Calculated properties

According to PBEsol (partly with r2SCAN force constants) + T-matrix and Boltzmann transport, substitutional Hf on the Ga site in beta-gallia (direction-averaged, octahedral Ga position, defect charge +1, N_defect = 1 x 10^20 cm^-3, carrier scattering of phonons omitted) (remark: the same calculation in r2SCAN missed its lab check on dopants that give free carriers) has a lattice thermal conductivity at 300 K (with only the defect's mass change) of 14.6 W/(m K).
At the LDA level, Lu-Nb co-doped m-ZrO2 (P21/c), 6.25 cat% Lu and 6.25 cat% Nb (zero stress, one Zr28Lu2Nb2O64 special quasirandom structure (SQS)) (remark: not checked against measurements) shows an energy relative to the polar Pca21 phase of -36.3 meV per formula unit.
According to RPBE on rescaled r2SCAN geometries, a free-standing wire, 0.96 nm across and running along [111], of cubic RhAl (rhodium aluminide) (Pm-3m) (28 atoms per unit cell, composition Al14Rh14, T = 300 K, transport along the wire axis) (remark: not checked against measurements) has a ballistic conductance of 4.76 G₀, a ballistic conductance per cross-sectional area of 0.501 ×10¹⁵ S/m², a ratio to the bulk's ballistic conductance per area of 1.17 and a ratio to the bulk's conductivity (at the same constant relaxation time) of 0.363.
According to ωB97X-D3(BJ), gaseous NiF(dmap)⁻ (doublet, anion of: (1-dimethylamino-2-propoxo)fluoronickel) has a Hirshfeld charge on the Ni atom of -0.03 e, a Hirshfeld charge on the F atom of -0.48 e, a Hirshfeld charge on the 1-dimethylamino-2-propoxo ligand of -0.49 e, a Hirshfeld spin population on the Ni atom of 0.94, a Hirshfeld spin population on the F atom of 0.01 and a Hirshfeld spin population on the 1-dimethylamino-2-propoxo ligand of 0.04.
According to RPA@PBEsol//r2SCAN+rVV10, ZnEt2 adsorbed on bare Ge(100), with buckled dimers (p(2×2)) (associative (non-dissociative) adsorption at 0.78 nm⁻²) (remark: not checked against measurements; at best metastable, as a reacted form is lower in r2SCAN+rVV10) has an adsorption energy (negative if bound) of -0.67 eV.
According to HSE06 + Boltzmann transport with a constant mean free path, hexagonal CaPbPd (P-62m) (structure optimized with r2SCAN) (remark: the same calculation in r2SCAN missed its lab check) has an ordinary weak-field Hall coefficient at 295 K (negative if electron-like) (field along a) of 2.54 ×10⁻¹⁰ m³/C, an ordinary weak-field Hall coefficient at 295 K (negative if electron-like) (field along c) of 7.84 ×10⁻¹⁰ m³/C and an ordinary weak-field Hall coefficient at 295 K (negative if electron-like) (averaged over directions) of 4.31 ×10⁻¹⁰ m³/C.
According to ωB97M-V without VV10//ωB97X-D3(BJ), gaseous GaMe2(OAc) (name: (acetato)dimethylgallium) has a dipole moment of 0.74 D.
According to HISS, a water interstitial (H2O or 2 OH) in amorphous In-Ga-Zn oxide of atomic ratio In:Ga:Zn = 3:1:1 (at a site beside a void where it rests at charge 0 as two hydroxyls, with O bonded to In at 2.18 Å, In at 2.25 Å, In at 2.27 Å, and O bonded to In at 2.20 Å, In at 2.21 Å, Fermi level at the conduction band minimum, against water vapour) (remark: a learned potential made the glass; not checked against measurements, and a related check on crystals missed; without dispersion; one site in one model) has a formation energy (charge 0) of -1.45 eV.
According to transition-state theory on rev-vdW-DF2//r2SCAN+rVV10, the reaction HfCp(NMe2)3 → Hf(C5H5)(NMe2)2* + NMe2* (HfCp(NMe2)3 = (cyclopentadienyl)tris(dimethylamido)hafnium) at a full inhibitor layer of ethanol (bound by EtOH → C2H5O* + ½ H2; 6.7 per nm²), less one molecule per cell, on clean W(110) surface (1.48 nm² surface unit cell, gas-phase pressure of 10 Pa) (remark: not checked against measurements; a higher saddle may lie on the way; an unconfirmed saddle; its electronic state is in doubt; the reference layer relaxed to a lower form; with estimated vibrations) has a log10 of the rate constant of the reaction from the adsorbed state in s⁻¹ (250 °C) of -24.9.
At the HSE06 on r2SCAN+rVV10 geometries level, polar orthorhombic (Pca21) HfO2 with Y on 3.12% of the cation sites and Nb on 3.12% of the cation sites (stress-free, one quasi-random Hf30YNbO64 cell) (remark: not checked against measurements) shows a calculated band gap (counting any defect levels) of 4.64 eV.
According to LAK + Landauer transport, the Σ13 (320)[001] symmetric tilt grain boundary in rock-salt HfN (remark: the same calculation in r2SCAN missed its lab check on pure metals' clean boundaries) has a specific resistance of 1.02 fΩ m², a mean electron reflection probability of 53.7 % and a Landauer conductance per area of 0.5262 ×10¹⁵ S/m².
According to ωB97X-D3(BJ), gaseous GeOI⁻ (singlet, anion of: iodooxogermanium) has a harmonic wavenumber (mode 1 of 3 in ascending order) of 116 cm-1, a harmonic wavenumber (mode 2 of 3 in ascending order) of 190 cm-1 and a harmonic wavenumber (mode 3 of 3 in ascending order) of 954 cm-1.
At the r2SCAN-D4//ωB97X-D3(BJ) level, the gas-phase electron-impact dissociative ionization e + XeF3 → XeF2⁺ + F + 2e (remark: not checked against measurements) shows a thermochemical threshold energy at 0 K of 12.56 eV.
According to ωB97M-V/C-PCM//B3LYP-D4, the aqueous reaction HOOCCOOH + Ti(OH)3(NHTi(OH)3) → Ti(OH)3(OC(O)(C(O)(OH))) + Ti(OH)3(NH2) (1 mol dm⁻³ in pure water, undissociated forms, no explicit solvent) (remark: checked against only a few measurements) has a Gibbs energy of reaction at 25 °C of -82.8 kJ/mol.
According to r2SCAN+rVV10, a slab of Si0.5Ge0.5(100)-(2×1) with each dimer atom's dangling bond saturated by one Cl and a further 19.6 O atoms adsorbed per nm² (1.23 nm² surface cell) (remark: a rebuilt layer, which a real surface needn't reach; one random arrangement of the alloy; this method missed its lab check on level shifts) has a highest occupied level of the slab's upper half (relative to vacuum) of -5.78 eV and a lowest unoccupied level of the slab's upper half (relative to vacuum) of -4.71 eV.
According to LDA, SrSnO3 crystallized in a perovskite lattice (I4/mcm phase, (001) film, biaxial strain of -3%) (remark: not checked against measurements) has a calculated band gap of 2.52 eV.
At the HSE06 (relaxed in HSE06) level, F_i in amorphous InGaZnO4 with a low mass density of 4.75 g/cm³ (site occupied as fluoride at defect charge -1, F shared by two In cations 2.26 and 2.28 Å away, electron chemical potential at the CBM, ½F2 reference state) (remark: a learned potential made the glass; not checked against measurements; one site in one model) shows a formation energy (charge -1) of -3.48 eV.
According to HISS, interstitial O in amorphous In-Ga-O with an In/Ga atomic ratio of 1/2 (site relaxing to an O–O peroxide dimer in the 0 charge state, with neighbors Ga at 1.95 Å and In at 2.36 Å on one end, Ga at 1.91 Å and In at 2.17 Å on the other) (remark: a learned potential made the glass; not checked against measurements, and a related check on crystals missed; a single hole may be bound too weakly; one site in one model; includes a lasting rearrangement of the glass) has an effective correlation energy U of -0.36 eV.
According to LC-ωPBE-D3(BJ)/SMD//B3LYP-D4 with no outer waters, the aqueous ligand substitution [Sb(OH)6]⁻ + H2O2 → [Sb(HO2)(OH)5]⁻ + H2O (ligand, in any protonation state: peroxide) (remark: not checked against measurements, and ωB97M-V/SMD's mean absolute error on binding constants is 8.1 log units) has a log10 of the equilibrium constant at 25 °C of -0.7.
According to PBE0-D3(BJ), gaseous MoF5 (10 Pa in 100 Pa of N2) (remark: not checked against measurements; a ground state's spin is unsure) has a log10 of the equilibrium fraction of formula units that are monomers (100 °C) of -1.2, a log10 of the equilibrium fraction of formula units that are monomers (200 °C) of 0.0, a log10 of the equilibrium fraction of formula units that are monomers (300 °C) of 0.0 and a log10 of the equilibrium fraction of formula units that are monomers (400 °C) of 0.0.
According to r2SCAN+rVV10, the reaction Si-H + HF → Si-F + H2 of one molecule with one Si-H bond in amorphous SiCN:H dielectric whose H atomic fraction is 39% (represented by Si36N22C28H54) (at one 1.49 Å bond picked for a low transition state, with the attacked Si bonded to 1 H, 2 N and 1 C, and the leaving H to 1 Si, with the molecule beside it, before it reacts) (remark: the glass is a bond-switching model) has a Bader charge of the attacked Si of 2.90 e, a Bader charge of the leaving H of -0.69 e, a Bader charge of the molecule's F of -0.77 e and a Bader charge of the transferred H of 0.70 e.
At the r2SCAN+rVV10 level, Gd-doped wurtzite GaN with Gd on 8.33% of cation sites ((0001) growth plane, +2% biaxial strain, one quasi-random Ga44Gd4N48 simulation cell, free of domain walls) (remark: not checked against measurements) shows an elastic constant C11 of 291 GPa, an elastic constant C12 of 110 GPa, an elastic constant C13 of 98 GPa, an elastic constant C33 of 307 GPa and an elastic constant C44 of 90 GPa.
At the r2SCAN+rVV10 level, (cyclopentadienyl)tris(dimethylamido)hafnium adsorbed on a full inhibitor layer of benzenethiol (bound by PhSH → C6H5S* + ½ H2; 5.4 per nm²) on bare Cu(111) (1.48 nm² cell) shows a shortest distance from the molecule's Hf to an inhibitor's H of 3.27 Å, a height of the precursor's Hf above the undisturbed layer's top heavy atom of 4.1 Å and a net Bader charge of the adsorbed molecule of 0.01 e.
At the transition-state theory on rev-vdW-DF2//r2SCAN+rVV10 level, tricarbonyl(cycloheptatriene)molybdenum adsorbed on a full inhibitor layer of acetic acid (bound by AcOH + NH2* → C2H3O2* + NH3; 4.3 per nm²), less one molecule per cell, on amorphous Si3N4 with 4.3 NH2 and 4.3 NH per nm² (1.16 nm² cell) (remark: not checked against measurements; one patch of a glass that a learned potential made; the slab has a lower form; with estimated vibrations) shows a Arrhenius activation energy of molecular desorption (250 °C) of 0.63 eV, a log10 of the rate constant of molecular desorption in s⁻¹ (150 °C) of 10.4, a log10 of the rate constant of molecular desorption in s⁻¹ (250 °C) of 11.9 and a log10 of the rate constant of molecular desorption in s⁻¹ (350 °C) of 12.8.
At the transition-state theory on ωB97M-V//r2SCAN+rVV10 level, the reaction Mo(CO)6 → Mo(CO)5* + CO at a full inhibitor layer of butyltrihydroxysilane (bound by Si(nBu)(OH)3 + OH* → SiC4H11O3* + H2O; 3.6 per nm²), less one molecule per cell, on a-Al2O3 slab with 7.2 surface OH per nm² (1.11 nm² surface unit cell, gas-phase pressure of 10 Pa) (remark: not checked against measurements; one patch of a glass that a learned potential made; the slab has a lower form; with estimated vibrations) shows a log10 of the rate constant of the reaction from the adsorbed state in s⁻¹ (250 °C) of -9.8.
At the RPBE//rev-vdW-DF2 level, the reaction Rh(acac)(cod)* + O* → Rh(cod)* + CH3C(O)2CHC(CH3)O* on Rh(111) (acac: acetylacetonate, cod: 1,5-cyclooctadiene) (remark: this method puts whole depositions too far uphill) shows a reaction energy (each species adsorbed separately) of 0.32 eV.
At the r2SCAN ΔSCF on r2SCAN+rVV10 geometries level, a surface O atom (bonded to N of the adsorbate; 2.7 Å above the adsorbate-free surface's top heavy atom) beside reacted NF3 (split into NO (with O from the slab, with no bond to the surface) and 3 × F (on Zr)) on bare, unpassivated (-111) surface of the monoclinic polymorph of ZrO2 (adsorption density 0.75 nm⁻²) (remark: its lab check passed, but had no case like this; other products may be lower; less sure, as electrons probably drifted into a level that the hole pulls down; functionals disagree widely) shows a core-level O 1s binding energy (from the vacuum level of the adsorbate-free surface, calibrated to one measured line) of 541.90 eV, a core-level O 1s binding-energy shift (relative to the substrate's own line) of 6.75 eV and a final-state (screening) part of the O 1s shift (relative to the substrate's own line) of 0.01 eV.
At the optB88-vdW//rev-vdW-DF2 level, the reaction Ir(cod)* → Ir* + cod* on Ir(211) (cod: 1,5-cyclooctadiene) (remark: the same calculation in rev-vdW-DF2 missed its lab check; only an estimate, as no saddle converged) shows an activation barrier from the adsorbed reactant of 1.29 eV.
At the RPBE level, Au on a lattice site in hcp cobalt shows a local moment on the solute of 0.1 μB and a change in the total moment from the defect of -1.7 μB.
At the HSE06 ΔSCF level, a Si atom (bonded to 2 O at 1.63 to 1.64 Å and 2 N at 1.79 Å; 2.8 Å into the amorphous SiO2 from the interface) in a stack of nitrided SiO2 on Si(001) (remark: atoms' shifts narrowly missed their lab check; one small model of the interface; the frozen core made Si's shifts 12% too large in test molecules; includes this model's interface dipole) shows a core-level Si 2p binding-energy shift (relative to the mean line inside the Si) of 3.88 eV.
According to HSE06-D3(BJ)//r2SCAN+rVV10, trimethylgallium adsorbed on amorphous HfO2 with 6.7 OH per nm² (1.19 nm² cell) (remark: not checked against measurements; one patch of a glass that a learned potential made) has a molecular adsorption energy (negative if bound) of -1.23 eV.
At the r2SCAN-D4//rev-vdW-DF2 level, solid Ru(C12H12) (C12H12 has SMILES c1c[cH-]c(CCc2ccc[cH-]2)c1) (molecular crystal, space group Pbca, 8 formula units per primitive cell, hypothetical packing copied from the Fe analogue) (remark: the same calculation in rev-vdW-DF2 missed its lab check on differences between like compounds) shows a static sublimation energy (no vibrations) of 84.8 kJ/mol, a sublimation enthalpy at 298 K (estimated as the static energy minus 2RT) of 79.8 kJ/mol and a D4 dispersion part of the static sublimation energy of 53.0 kJ/mol.